compound & space group & system & theory & Se Bader charge averaged over 2 atoms located 4.2 Å from the center of the defect [e] & W Bader charge averaged over 2 atoms located 4.2 Å from the center of the defect [e] & Bader atomic charge at a single Se site (distance to defect centre: 4.8 Å) [e] \\
\hline
2H-WSe2 & P63/mmc & Nb on W's site next to P on Se's site, 2H polytype, at the measured lattice, charge 0 & r²SCAN & -0.54 & 1.07 & -0.55 \\